Computed values

## gas-phase dissociative electron attachment e⁻ + ZnH(SiMe3) → ZnH⁻ + SiMe3
PBE0-D3(BJ)//ωB97X-D3(BJ) results
remark: not checked against measurements
thermochemical onset at 0 K: 1.99 eV

## ion-pair production in the gas phase (e + TaF3(NH2) → TaF3⁺ + NH2⁻ + e)
CCSD(T)//ωB97X-D3(BJ) results
remark: not checked against measurements
thermochemical onset at 0 K: 11.15 eV

## ion-pair production in the gas phase (e + MoF2Cl3 → MoF2Cl2⁺ + Cl⁻ + e)
B2GP-PLYP-D3(BJ)//ωB97X-D3(BJ) results
remark: not checked against measurements
thermochemical onset at 0 K: 7.80 eV

## Cl-atom loss on electron ionization of gaseous HfCl4(C2H4) (products: HfCl3(C2H4)⁺ + Cl + 2 e⁻)
r²SCAN-D4//ωB97X-D3(BJ) results
remark: not checked against measurements
thermochemical onset at 0 K: 11.24 eV

## gas-phase EI fragmentation pathway Al(NH2)3 + e⁻ → [Al(NH2)2]⁺ + NH2 + 2e⁻
r²SCAN-D4//ωB97X-D3(BJ) results
remark: not checked against measurements
thermochemical onset at 0 K: 11.09 eV

## CHBr⁻ formation by electron attachment to gas-phase CHBr2 with loss of a neutral bromine atom
CCSD(T)//ωB97X-D3(BJ) results
remark: not checked against measurements
thermochemical onset at 0 K: 1.47 eV

## the gas-phase ion-pair formation e⁻ + PtOBr2 → PtOBr⁺ + Br⁻ + e⁻
PBE0-D3(BJ)//ωB97X-D3(BJ) results
remark: not checked against measurements; a ground state's spin is unsure
thermochemical onset at 0 K: 8.71 eV

## gas-phase ion-pair formation e⁻ + Se(SiMe3)Cl → SeCl⁻ + SiMe3⁺ + e⁻
B2GP-PLYP-D3(BJ)//ωB97X-D3(BJ) results
remark: not checked against measurements
thermochemical onset at 0 K: 7.17 eV

## the gas-phase dissociative electron attachment e⁻ + GaCl2(StBu) → GaCl2 + StBu⁻
PBE0-D3(BJ)//ωB97X-D3(BJ) results
remark: not checked against measurements
thermochemical onset at 0 K: 1.36 eV

## F-atom loss on electron ionization of gaseous NbOF3 (products: NbOF2⁺ + F + 2 e⁻)
CCSD(T)//ωB97X-D3(BJ) results
remark: not checked against measurements; some of this molecule's thresholds have a large triples correction
thermochemical onset at 0 K: 15.03 eV

## the gas-phase ion-pair formation e⁻ + In(dmae) → In⁺ + dmae⁻ + e⁻, dmae: 2-dimethylaminoethoxo
B2GP-PLYP-D3(BJ)//ωB97X-D3(BJ) results
remark: not checked against measurements
thermochemical onset at 0 K: 7.93 eV

## gas-phase dissociative ionization e⁻ + AlMe2(OiPr) → AlMe2⁺ + OiPr + 2 e⁻
B2GP-PLYP-D3(BJ)//ωB97X-D3(BJ) results
remark: not checked against measurements
thermochemical onset at 0 K: 11.21 eV